Simulation summary

Compound, Space group, Case, Theory, Result
BaAs, P-62m, -, r2SCAN, shear modulus 18 GPa; Young's modulus 46 GPa
V5Ge3 (vanadium germanide), "P6_3/mcm, hexagonal", (0001)-oriented surface, r2SCAN, surface energy 1.70 J/m²
InSi23 (indium silicide), "Pm-3n, cubic", -, r2SCAN, shear modulus 52 GPa; Young's modulus 130 GPa
ScHfOs2, Fm-3m, (111) surface, PBEsol, surface energy 2.87 J/m²